[LDA+U] CuZnInO3 (space group P3m1, no. 156): theoretical band gap = 0.00 eV
[DFT-LDA] Rh3Pt2Ni (space group P3m1, no. 156) (remark: not the ground state): theoretical band gap = 0.00 eV
[DFT (PBEsol)] PNbO4 (space group C2/c): theoretical band gap = 1.66 eV
[HSE06 hybrid DFT] Mn2B3 (space group P6_3/mmc, no. 194): theoretical band gap = 0.00 eV
[HSE06 hybrid DFT] germanium(IV) sulfide (space group I-42d, no. 122), (100) in-plane biaxial strain of +2%, no out-of-plane cell relaxation: theoretical band gap = 3.81 eV [measured: unstrained GeS2 (phase not stated): band gap 3.4 eV]
[GAM] ordered HgS0.2Te0.8 (space group Imm2, no. 44), +1% (010) biaxial strain: theoretical band gap = 0.00 eV
[DFT (PBEsol)] NbWC2 (space group Pmm2, no. 25): theoretical band gap = 0.00 eV
[HSE06 hybrid DFT] HgN2 (space group C2/m), at 2 GPa: theoretical band gap = 0.00 eV